DFT results

| formula | case | functional | remark | result |
|---|---|---|---|---|
| V_O in low-density a-InGaZnO4 (5.53 g/cm³) | simulation cell of 168 atoms, sample ID 6 | DD-PBE0 + transition-state theory with r2SCAN prefactors | a learned potential made the glass; not checked against measurements | log10 of the defect's diffusivity in cm²/s (charge +2, at 100 °C) -20.2; log10 of the defect's diffusivity in cm²/s (charge +2, at 200 °C) -16.4; log10 of the defect's diffusivity in cm²/s (charge +2, at 300 °C) -13.8; log10 of the defect's diffusivity in cm²/s (charge +2, at 400 °C) -12.0 |
| alpha-quartz silicon(IV) oxide | nitrogen at the oxygen position complexed with nitrogen at the oxygen position, charge -1, spin 1/2, about C1 symmetry, nucleus: O with 2 Si at 1.60 to 1.64 Å, 5.05 Å from the atom with the most spin | HSE06 | HSE06, which gave the structure, may spread the hole too far | net p spin on the atom (in its PAW sphere) 0.004 electrons |
| Si(100)-(2×1), with one H on each dimer atom | surface Si atom (bonded to H and 2 Si, and to P of the adsorbate; level with the adsorbate-free surface's top heavy atom) beside reacted PCl3 (split into Cl2P (on Si) and Cl (on Si)), coverage 0.85 per nm² | r2SCAN+rVV10 | other products may be lower | bond length Si-H 1.49 Å; bond length Si-Si 2.35 Å; bond length Si-P (to the adsorbate) 2.31 Å |
| thermal ALD of Ru on Ru(0001) from Ru(CH2CHCHCH2)(PhEt), then (CH3)2NNH2 | doses: 10 Pa for 2 s then 100 Pa for 10 s, with 5 s purges, PhEt: ethylbenzene | a mean-field microkinetic model on RPBE//rev-vdW-DF2 (worse than guessing on published processes) | this model missed its lab check; the precursor already loosens a ligand as it lands; the model has no sink for the precursor's carbon, so any that stays limits growth; self-limited growth | net Ru growth per cycle (400 °C) 0.70 atoms/nm² |
| In-Ga-O in the amorphous phase (In:Ga at. ratio 1:2) | H atom (neighbours In at 1.75 Å (which has 5 O), In at 1.98 Å (4 O); nearest O at 2.38 and 2.54 Å) at interstitial H (charge -1; as H on metal; nearest metals In at 1.8 Å, In at 2.0 Å, Ga at 2.8 Å, In at 3.0 Å and In at 3.6 Å) | LAK on r2SCAN geometries | such values missed their lab check, which had only other elements; a learned potential made the glass; usually not the lowest form at this charge; includes a lasting rearrangement of the glass | quadrupole coupling C_Q of ²H 0.083 MHz; field-gradient asymmetry η 0.10 |
| OH-terminated amorphous HfO2 (6.7 OH nm⁻²) | reaction O-H* + SiMe3(NEt2) → O-SiMe3* + HNEt2 (SiMe3(NEt2) = (diethylamino)trimethylsilane), 1.19 nm² supercell | r2SCAN+rVV10 | not checked against measurements; one patch of a glass that a learned potential made | reaction energy (from the separated reactants to the adsorbed products) -1.36 eV; reaction energy (from the separated reactants to the separated products) -0.78 eV; reaction energy (from the separated reactants to the separated products, with the surface annealed) -0.88 eV; desorption energy of the gaseous product 0.59 eV |
| gas-phase dissociation n-C3F7OCH3⁺ (in loosely held pieces) → n-C3F7⁺ + OCH3 | parent molecule: heptafluoropropyl methyl ether | ωB97M-V//ωB97X-D3(BJ) | not checked against measurements | dissociation energy at 0 K 2.33 eV |
| rearranged model of NH2- and NH-bearing amorphous Si3N4 with F replacing NH2 at an areal density of 1.7 nm⁻² | reaction NH2(surface) + HF(g) → F(surface) + NH3(g), 1.16 nm² surface cell | r2SCAN+rVV10 | not checked against measurements; its edge-sharing tetrahedra may be unusually reactive; one patch of a glass that a learned potential made | mean reaction energy (from zero up to this coverage) -1.04 eV; mean reaction energy (from 0.9 per nm² up to this coverage) -0.98 eV |
| vacancy-compensated Ca-doped Pca2₁ ZrO2, Ca on 3.12% of cation sites and vacancies on 1.56% of O sites | (001) film, +1% biaxial strain, Zr31CaO63 SQS cell, single domain, axis 1 = long axis, axis 3 ∥ P (fluorite reference) | PBEsol | not checked against measurements | elastic constant C11 308 GPa; elastic constant C22 352 GPa; elastic constant C33 343 GPa; elastic constant C23 115 GPa; elastic constant C13 97 GPa; elastic constant C12 114 GPa |